Calculated properties

gaseous GaH2Cl, name: chlorodihydridogallium; binary-encounter-Bethe (BEB) theory on Hartree-Fock orbitals with an ωB97M-V threshold (remark: not checked against measurements); 12 eV total electron ionisation (EI) cross-section: 0.118 Å²; 15 eV total electron ionisation (EI) cross-section: 1.03 Å²; 20 eV total electron ionisation (EI) cross-section: 2.79 Å²; 30 eV total electron ionisation (EI) cross-section: 5.00 Å²; 50 eV total electron ionisation (EI) cross-section: 6.66 Å²; 70 eV total electron ionisation (EI) cross-section: 6.94 Å²
gaseous PbOF, name: fluorooxolead; binary-encounter-Bethe (BEB) theory on Hartree-Fock orbitals with an ωB97M-V threshold (remark: not checked against measurements; too low, as an outer core shell is left out); 12 eV total electron ionisation (EI) cross-section: 0.0817 Å²; 15 eV total electron ionisation (EI) cross-section: 0.482 Å²; 20 eV total electron ionisation (EI) cross-section: 1.60 Å²; 30 eV total electron ionisation (EI) cross-section: 3.39 Å²; 50 eV total electron ionisation (EI) cross-section: 5.01 Å²; 70 eV total electron ionisation (EI) cross-section: 5.54 Å²
gaseous GaCl2(OSiH3), name: dichloro(siloxo)gallium; binary-encounter-Bethe (BEB) theory on Hartree-Fock orbitals with an ωB97M-V threshold (remark: not checked against measurements); 12 eV total electron ionisation (EI) cross-section: 0.126 Å²; 15 eV total electron ionisation (EI) cross-section: 1.38 Å²; 20 eV total electron ionisation (EI) cross-section: 4.58 Å²; 30 eV total electron ionisation (EI) cross-section: 9.07 Å²; 50 eV total electron ionisation (EI) cross-section: 12.7 Å²; 70 eV total electron ionisation (EI) cross-section: 13.5 Å²
gaseous GaH2Me, name: dihydrido(methyl)gallium; binary-encounter-Bethe (BEB) theory on Hartree-Fock orbitals with an ωB97M-V threshold (remark: not checked against measurements); 12 eV total electron ionisation (EI) cross-section: 0.286 Å²; 15 eV total electron ionisation (EI) cross-section: 1.03 Å²; 20 eV total electron ionisation (EI) cross-section: 2.74 Å²; 30 eV total electron ionisation (EI) cross-section: 4.93 Å²; 50 eV total electron ionisation (EI) cross-section: 6.63 Å²; 70 eV total electron ionisation (EI) cross-section: 6.93 Å²
gaseous SO2Br, name: bromodioxosulfur; binary-encounter-Bethe (BEB) theory on Hartree-Fock orbitals with an ωB97M-V threshold (remark: not checked against measurements); 12 eV total electron ionisation (EI) cross-section: 0.0644 Å²; 15 eV total electron ionisation (EI) cross-section: 0.694 Å²; 20 eV total electron ionisation (EI) cross-section: 2.30 Å²; 30 eV total electron ionisation (EI) cross-section: 5.00 Å²; 50 eV total electron ionisation (EI) cross-section: 7.49 Å²; 70 eV total electron ionisation (EI) cross-section: 8.22 Å²
gaseous SnMe2(OH)2, name: dihydroxodimethyltin; binary-encounter-Bethe (BEB) theory on Hartree-Fock orbitals with an ωB97M-V threshold (remark: not checked against measurements); 12 eV total electron ionisation (EI) cross-section: 0.228 Å²; 15 eV total electron ionisation (EI) cross-section: 1.06 Å²; 20 eV total electron ionisation (EI) cross-section: 3.79 Å²; 30 eV total electron ionisation (EI) cross-section: 7.96 Å²; 50 eV total electron ionisation (EI) cross-section: 11.6 Å²; 70 eV total electron ionisation (EI) cross-section: 12.5 Å²
gaseous GaF, name: gallium monofluoride; binary-encounter-Bethe (BEB) theory on Hartree-Fock orbitals with an ωB97M-V threshold (remark: not checked against measurements); 12 eV total electron ionisation (EI) cross-section: 0.162 Å²; 15 eV total electron ionisation (EI) cross-section: 0.526 Å²; 20 eV total electron ionisation (EI) cross-section: 1.27 Å²; 30 eV total electron ionisation (EI) cross-section: 2.37 Å²; 50 eV total electron ionisation (EI) cross-section: 3.40 Å²; 70 eV total electron ionisation (EI) cross-section: 3.77 Å²
gaseous ZrCl4(thf), name: tetrachloro(tetrahydrofuran)zirconium; binary-encounter-Bethe (BEB) theory on Hartree-Fock orbitals with an ωB97M-V threshold (remark: not checked against measurements; Hartree-Fock's electronic state may differ from DFT's); 12 eV total electron ionisation (EI) cross-section: 0.296 Å²; 15 eV total electron ionisation (EI) cross-section: 2.61 Å²; 20 eV total electron ionisation (EI) cross-section: 8.61 Å²; 30 eV total electron ionisation (EI) cross-section: 17.1 Å²; 50 eV total electron ionisation (EI) cross-section: 24.5 Å²; 70 eV total electron ionisation (EI) cross-section: 26.2 Å²